Formula; Symmetry; System; Method; Binding energy of one added Mg atom [eV]; Voltage for one added Mg atom [V]; Volume that one added Mg atom takes up [Å³]; Change of the cell's net moment with one Mg atom added [μB]
Fe2MnSn3; Cmmm, #65; Mg in an interstitial position; r²SCAN; -0.16; -0.08; 11.6; 2.69